MACE-MPA-0 (machine-learned potential) predicts that a neutral La interstitial in LaHf2Ir2 (space group I4/mmm) (25-atom cell, from the pure elements) has a formation energy of 2.62 eV.
PBEsol gives the neutral fluorine interstitial in ordered Sn₀.₁₈₇₅Ge₀.₇₅Si₀.₀₆₂₅ (space group P3m1) (48-atom cell, from the pure elements) a formation energy of -2.54 eV.
r2SCAN predicts that the neutral palladium vacancy (site 1 of 3) in MnPd₅ (space group Amm2) (36-atom cell, Pd-rich) (remark: doubtful: it includes the strain energy of another functional's geometry) has a formation energy of 0.84 eV.
r2SCAN gives the neutral iridium vacancy (site 4 of 4) in ZrTa₂Ir₉ (space group P4/mmm) (24-atom cell, from the pure elements) a formation energy of 3.12 eV.
HSE06 predicts that a neutral Cu-on-Ru antisite in Sc4RuCu2Zn (space group R-3m) (32-atom cell, from the pure elements) (remark: doubtful: it includes the strain energy of another functional's geometry) has a formation energy of 1.11 eV.
HSE06 gives neutral interstitial zirconium in Zr₄GaGeC₂ (space group P6̄m2) (32-atom cell, from the pure elements) (remark: doubtful: it includes the strain energy of another functional's geometry) a formation energy of 1.39 eV.
HSE06 gives the neutral yttrium vacancy in YPd₂Al₃ (space group P6/mmm) (54-atom cell, from the pure elements) (remark: doubtful: it includes the strain energy of another functional's geometry) a formation energy of 5.05 eV.
r2SCAN gives neutral interstitial germanium in Ba₂GeO₂Te₂ (space group P2₁/m) (28-atom cell, from the pure elements) a formation energy of 2.82 eV.
GAM predicts that a neutral zinc antisite on the molybdenum site in MoPd₆Zn (space group P4/mmm) (32-atom cell, from the pure elements) (remark: doubtful: it includes the strain energy of another functional's geometry) has a formation energy of -1.80 eV.
r2SCAN predicts that a neutral copper antisite on the nickel site in NiCuAl₃ (space group P3m1) (30-atom cell, from the pure elements) has a formation energy of 1.25 eV.
PBEsol predicts that a neutral silver antisite on the scandium site in Sc₃Ag₄Ge₂ (space group P31m) (27-atom cell, from the pure elements) has a formation energy of 2.41 eV.
PET-OMAD-S (machine-learned potential) gives the neutral aluminum vacancy (11-fold site) in Ag₂Cu₃Al₈ (space group Cmmm) (26-atom cell, from the pure elements) a formation energy of 0.42 eV.
LDA predicts that the neutral copper interstitial in Zr₂TiS₆ (space group P3̄m1) (36-atom cell, from the pure elements) (remark: doubtful: it includes the strain energy of another functional's geometry) has a formation energy of -0.21 eV.
PBEsol gives the neutral titanium vacancy (site 1 of 2) in Zr₂Ti₂CrN₅ (space group I4mm) (50-atom cell, from the pure elements) (remark: not the ground state) a formation energy of 3.84 eV.
r2SCAN predicts that the neutral iridium vacancy (next to 12 Ir) in Ir₇Zn (space group Fm3̄m) (32-atom cell, Zn-rich) (remark: doubtful) has a formation energy of 2.85 eV.
MACE-MPA-0 (machine-learned potential) predicts that the neutral aluminum vacancy (next to 1 Al and 2 Ge) in La₂Al₂Ge (space group Cmcm) (30-atom cell, from the pure elements) has a formation energy of 1.44 eV.